## Hf2WRu (space group P4/mmm)
PBEsol results
directionally averaged resistivity–mean free path product: 7.302 10⁻¹⁶ Ω m²
(ρλ)_ab: 6.727 10⁻¹⁶ Ω m²
product of resistivity and electron mean free path along the c direction: 8.809 10⁻¹⁶ Ω m²
Poisson's ratio (Voigt–Reuss–Hill average): 0.309
speed of sound (longitudinal, polycrystalline): 4.529 km/s
transverse sound velocity vt of the polycrystalline aggregate: 2.382 km/s

## PtRhCuAl3 (space group Pmm2), on the lattice of PtAgCuAl3
HSE06 results
electronic DOS in a window of about ±0.2 eV centered on the Fermi energy: 0.386 states/eV per atom

## PtAg2Cu3 (space group P2/m), same cell size and shape as NiAg2Cu3
SevenNet-l3i5 (machine-learned potential) results
frequency of the lowest Γ-point optical mode (negative values denote imaginary frequencies): 61.85 cm^-1

## Ba2Cu2HfSe5 (space group C2/m)
PBEsol results
θD from the mean sound velocity: 230.7 K

## MoSi2-type Ti2Pd (space group I4/mmm), biaxially strained by +1.5% in the (110) plane
PBEsol results
remark: without LO-TO splitting
ω_max(Γ): 310 cm^-1

## CdInPd3Si (space group R3m)
revTPSS results
electronic DOS in a window of about ±0.4 eV centered on the Fermi energy: 0.415 states/eV per atom

## Nb4TeS (space group Imma)
HSE06+D3(BJ) results
V/N: 18.5 Å³ per atom

## HfCo3Zn2 (space group P4/mmm)
HSE06 results
remark: doubtful: the cell isn't fully relaxed
net spin moment: 0.74 μB per atom